Calculated properties

ordered W0.5Mo0.5O3, sheet | revPBE (remark: doubtful) | ionization energy: 8.1 eV
InSbS3, sheet, keeping the BiSbS3 lattice | DFT (PBE) (remark: doubtful) | ionization energy: 6.3 eV